Computed values

When Nb substituting for Si (site 2 of 2) in Y2Si2O7 (P21/m) (1 in 8) is calculated with DFT-LDA, the theoretical widest gap in the density of states around EF is 3.480 eV and the theoretical HOMO-LUMO gap is 0.517 eV.
We ran HSE03 on Cl substituting for O (2-fold site) in KLiSO4 (P63) (1 in 24) and found that its theoretical widest gap in the density of states around EF is 2.754 eV, its theoretical HOMO-LUMO gap is 2.221 eV, its total spin magnetic moment of the cell is 1 Bohr magnetons and its largest local magnetic moment (spin contribution) is 0.163 Bohr magnetons.
We ran evGW0@r2SCAN on Ga2 In3 N8 Sc3 (C2/m, no. 12) and found that its theoretical widest gap in the density of states around EF is 2.187 eV and its theoretical HOMO-LUMO gap is 2.187 eV.
When an Ir dopant on a Co site (Ir_Co) in As1 Co1 O4 (Pnc2, no. 30) (1/4 substitution) is calculated with DD-RSH-CAM, the theoretical widest gap in the density of states around EF is 2.641 eV and the theoretical HOMO-LUMO gap is 2.641 eV.